crystal; symmetry; system; functional; remark; result
TiSi (titanium monosilicide); Pnma; aluminum replacing titanium (Al_{Ti}), chemical potentials bounded by the elemental phases or spontaneous vacancy formation, competing compounds not considered; RPBE on r²SCAN geometries; not checked against measurements; "Al impurity formation energy in the Ti-rich limit, referenced to bulk Al 2.67 eV; Al impurity formation energy in the Si-rich limit, referenced to bulk Al 1.19 eV"
polar Pca2₁ ZrO2 with cation-site fractions of 6.25% Mg and 12.5% Nb; -; stress-free cell, one SQS of composition Zr26Nb4Mg2O64, uniform +P to -P reversal, polar ↔ spacer layers; HSE06 on r²SCAN+rVV10 geometries; "the band's highest image may be no saddle; another path to the same state is lower"; calculated band gap (at the transition state) 4.92 eV
In-Ga-Zn oxide (amorphous, 2:3:1 metal atomic ratio); -; "O atom (neighbours Ga at 1.85 Å (which has 4 O), Zn at 2.02 Å (4 O), Ga at 2.15 Å (6 O), In at 2.17 Å (5 O); 3.77 Å from the defect) at an O vacancy (charge +2; the missing O was bonded to 1 In, 2 Ga and 1 Zn; nearest metals In at 2.0 Å, Ga at 2.0 Å, Zn at 2.2 Å, Ga at 2.4 Å and Ga at 3.4 Å)"; LAK with a full core hole on r²SCAN geometries; "such values missed their lab check; a learned potential made the glass; includes a lasting rearrangement of the glass"; "O K-edge absorption onset shift relative to the same atom without the defect 0.73 eV; change in oxygen K-edge X-ray absorption centroid energy from that of the same atom without the defect -0.20 eV"
bare w-ZnO(10-10); -; ordered monolayer of the phosphonic acid C11H25O3P (R-PO(OH)2 → RPO3H* + H*, R = undecyl, H* on a surface anion), areal density 3.98 nm⁻², 2-molecule supercell; rev-vdW-DF2; "this kind of calculation missed its lab check; such tilts were far too large; a proton has passed between the heads, so the equation gives their average form"; mean θ_tilt (tail axis to surface normal) 45.5 deg
single gas-phase pair of neutral Ta and Pb atoms; -; spin-polarized (unrestricted), lowest state found; scalar-relativistic r²SCAN; -; "N↑ − N↓ at 1.6 Å separation 3; N↑ − N↓ at 2.4 Å separation 3"
Ru (ruthenium); P63/mmc; interstitial B paired with Ti substituting for Ru, 96-site cell, d_pair = 3.31 Å, 3 host neighbors in common, CN(B–Ru) = 6; r2SCAN; -; shortest B-Ru interatomic distance 2.01 Å
H/Si0.5Ge0.5(100)-(2×1) with two H per dimer, one on each atom; -; reacted NH (turned into NH2 (with H from the slab, on Si)), surface coverage 0.82 nm⁻²; r²SCAN on r²SCAN+rVV10 geometries; "one random arrangement of the alloy; other products may be lower"; adsorbate-induced vacuum level shift relative to the adsorbate-free surface -0.30 eV
reaction H2O + Zr(OH)3(OSiF3) → SiF3(OH) + Zr(OH)4 in aqueous solution; -; undissociated solutes at 1 mol L⁻¹ in pure water, no explicit solvent molecules; ωB97M-V/SMD//B3LYP-D4; checked against only a few measurements; "Gibbs free energy change for the reaction at 25 °C 25.9 kJ mol⁻¹; Eel(products) − Eel(reactants) 49.6 kJ mol⁻¹"
gaseous In(iPr)2; -; name: diisopropylindium; binary-encounter-Bethe (BEB) theory on G0W0 levels//ωB97X-D3(BJ); not checked against measurements; energy of the electron-impact ionisation cross-section maximum 70 eV
Al2O3/4H-SiC(0001); -; "Al atom (bonded to 2 O at 1.74 to 1.78 Å and 1 C at 1.90 Å; 2.9 Å from the defect's centre; 0.4 Å into the amorphous Al2O3 from the interface at the C face (000-1) of 4H-SiC) at an O vacancy (charge +2; 1.8 Å into the amorphous Al2O3 from the interface at the C face (000-1) of 4H-SiC) in a stack"; PBEsol ΔSCF on HSE06 geometries; "atoms' shifts narrowly missed their lab check; one small model of the interface; includes a wider rearrangement of the stack; atoms move off their sites; the frozen core made Al's shifts 12% off in test molecules"; "ΔBE(Al 2p) vs. the interior mean of defect-free amorphous Al2O3 0.09 eV; Al 2p binding energy shift due to initial-state effects, relative to the line averaged over the interior of the amorphous Al2O3 before the defect is introduced 0.90 eV; screening contribution to the Al 2p binding-energy shift with respect to the average inside the a-Al2O3 without the defect -0.81 eV"
bilayer of SnSSe (S-Sn-Se from the bottom) in AbC AbC stacking; -; stacking order: bottom → top, anions: uppercase; rev-vdW-DF2; "not checked against measurements; sensitive to the choice of valence shells"; interlayer distance between facing atomic planes 2.907 Å
NiSi (nickel monosilicide); Pnma; calcium replacing silicon (Ca_{Si}), chemical potentials bounded by the elemental phases or spontaneous vacancy formation, competing compounds not considered; RPBE on r²SCAN geometries; not checked against measurements; "Ca impurity formation energy in the Ni-rich limit, referenced to bulk Ca 0.72 eV; Ca impurity formation energy in the Si-rich limit, referenced to bulk Ca 1.65 eV"
zinc-blende gallium phosphide; -; titanium replacing gallium (Ti_{Ga}), charge 0, spin 1/2, about D2 symmetry, nucleus: Ti with 4 P at 2.42 to 2.43 Å, part of the defect and with the most spin; DD-PBE0 on HSE06 geometries; "transition-metal guests' couplings missed their lab check; much of the isotropic part may be the PAW potential's error; the orbital term is left out, and may be large"; isotropic HFCC of titanium-47 20.7 MHz
a-Al2O3 on a-SiO2; -; "Al atom (bonded to 4 O at 1.72 to 1.80 Å; 2.0 Å from the defect's centre; 3.2 Å into the amorphous Al2O3 from the interface) at an O vacancy with added 2 H (charge +4; 2.4 Å into the amorphous Al2O3 from the interface) in a stack"; r²SCAN ΔSCF on HSE06 geometries; "atoms' shifts narrowly missed their lab check; one small model of the interface; includes a wider rearrangement of the stack; an unsure alignment; atoms move off their sites; the passivant doesn't stay bonded at the defect; the frozen core made Al's shifts 12% off in test molecules"; ΔBE(Al 2p) vs. the interior mean of defect-free amorphous Al2O3 1.61 eV
ordered Hf0.5Zr0.5O2; Pc; pair made of fluorine replacing oxygen and aluminum replacing zirconium (F_{O}–Al_{Zr}), atomically ordered alloy, global-minimum geometry for each charge state q; HSE06; "the supercell may bias an open shell's anisotropy; not checked against measurements"; "formation energy change ΔE_form at the VBM for defect charge -1 and a -1.5% hydrostatic change in cell volume -3 meV; formation energy change ΔE_form at the VBM for defect charge -1 and a +1.5% hydrostatic change in cell volume -8 meV; formation energy at -2% (001) biaxial strain relative to the unstrained crystal, charge state -1, Fermi level at the valence band maximum -112 meV; formation energy at +2% (001) biaxial strain relative to the unstrained crystal, charge state -1, Fermi level at the valence band maximum -19 meV; formation energy relative to the unstrained crystal at -1% strain under [100] uniaxial stress, charge -1, Fermi energy at the valence band edge -14 meV; formation energy relative to the unstrained crystal at +1% strain under [100] uniaxial stress, charge -1, Fermi energy at the valence band edge 0 meV"
(Li, Ga)-codoped ZnO in the rocksalt structure (16.7% and 16.7% of cation sites, respectively); -; cell and ions relaxed to zero stress, single Zn32Li8Ga8O48 SQS cell; r²SCAN+rVV10; this method missed its lab check; energy difference from the wurtzite phase, E − E_wurtzite 42.6 meV per formula unit